{"formula": "CdAt2", "sg": "R-3m, rhombohedral", "case": "2D slab, 4 layers", "xc": "PBEsol+D3", "electron affinity χ [eV]": 4.25}
{"formula": "indium gallium aluminum nitride In2Ga2AlN5", "sg": "C2, monoclinic", "case": "(100) face, 3.7 Å film", "xc": "r²SCAN", "electron affinity χ [eV]": 3.85}
{"formula": "CsGeBiBr6", "sg": "P312", "case": "(11-20) surface, 3.6 Å film", "xc": "PBEsol", "electron affinity χ [eV]": 3.64}
{"formula": "Cd2P3I", "sg": "C2/c, monoclinic", "case": "(010) face, 4.6 Å film", "xc": "BEEF-vdW", "electron affinity χ [eV]": 4.31}
{"formula": "GeBiGaTe4", "sg": "C2/m, monoclinic", "case": "2D slab, 2 layers", "xc": "r2SCAN+rVV10", "electron affinity χ [eV]": 4.58}
{"formula": "AcGaF6", "sg": "R-3m", "case": "(11-20) surface, 10.7 Å film", "xc": "r2SCAN+D4", "electron affinity χ [eV]": 2.34}
{"formula": "mercury zinc sulfide HgZnS2", "sg": "Pna2_1, orthorhombic", "case": "(100) face, 10.2 Å film", "xc": "HSE06", "electron affinity χ [eV]": 4.24}
{"formula": "YBiO2I2", "sg": "P4mm", "case": "sheet, 3 layers", "xc": "rVV10", "remark": "doubtful", "electron affinity χ [eV]": 4.96}
{"formula": "scandium aluminum nitride Sc5AlN6", "sg": "Cmmm, orthorhombic", "case": "(010) face, 6.6 Å film", "xc": "HSE06", "electron affinity χ [eV]": 2.15}
{"formula": "Cs2In2As2O", "sg": "C2/m", "case": "(010) surface, 6.5 Å film", "xc": "HSEsol", "electron affinity χ [eV]": 2.76}
{"formula": "HfTeSe4", "sg": "P2/m, monoclinic", "case": "2D slab, 1 layer", "xc": "r2SCAN+D3(BJ)", "electron affinity χ [eV]": 4.55}
{"formula": "β-NaFeO2-type ZnGeN2", "case": "(010) face, 12.8 Å film", "xc": "PBEsol", "electron affinity χ [eV]": 4.46}
{"formula": "α-cristobalite BeF2", "case": "(001) face, 5.0 Å film", "xc": "v2-sregTM", "electron affinity χ [eV]": 2.27}
{"formula": "CdInSbS", "sg": "R3m, rhombohedral", "case": "(11-20) face, 6.6 Å film", "xc": "PBEsol", "electron affinity χ [eV]": 4.05}
{"formula": "Pb3Sn2SeTe4", "sg": "I4/mmm, tetragonal", "case": "(110) face, 9.5 Å film", "xc": "HISS", "electron affinity χ [eV]": 3.72}
{"formula": "strontium calcium selenide SrCa5Se6", "sg": "C2/m, monoclinic", "case": "(010) face, 18.9 Å film", "xc": "r2SCAN+D3(BJ)", "electron affinity χ [eV]": 2.54}